We ran r2SCAN+D3(BJ) on Se5Ta (Cmcm, no. 63) (+1% biaxial strain in the (100) plane) and found that its density of states N(E) averaged over approximately EF ± 0.4 eV is 0.327 states/eV per atom, its strain energy is 1.000 meV atom⁻¹ and its mean biaxial stress (tension positive) is 0.614 GPa.

We ran DFT (r2SCAN) on BaO8Se2Tl2 (R-3m, no. 166) and found that its average volume per atom is 17.0 Å^3/atom.

When BGaV2 (P6_3/mmc, no. 194) (on the lattice of V2GaC) is calculated with DFT (r2SCAN), the incompressibility is 207 GPa.

We ran DFT (r2SCAN) on AgGaSe2 (Ibam) and found that its formation enthalpy is -0.45 eV/atom. As measured, AgGaSe2 (I-42d) has a formation enthalpy of -239.4 kJ/mol (298 K, EMF).

When CuSe6Y3 (P-1, no. 2) (+2% uniaxial strain along [001]) is calculated with optB88-vdW, the density of states N(E) averaged over approximately EF ± 0.2 eV is 0.295 states/eV per atom.

We ran DFT (LDA) on C9H7N3 (P-1, no. 2) (remark: doubtful: it includes the strain energy of another functional's geometry) and found that its formation enthalpy is 0.02 eV/atom.

When ordered Si2.5Sn1.5C (Cm, no. 8) is calculated with DFT (PBEsol), the average volume per atom is 18.5 Å^3/atom.

We ran r2SCAN+D3(BJ) on antimony pentachloride (P2_1/c, no. 14) (at 1 GPa) and found that its cell length a is 9.359 angstrom, its length of lattice vector b is 11.53 angstrom, its c lattice constant is 11.96 angstrom, its volumetric mass density is 3.245 g/cm³, its mean NN distance is 2.363 angstrom and its shortest center-to-vertex distance in the Cl coordination polyhedron is 2.312 angstrom.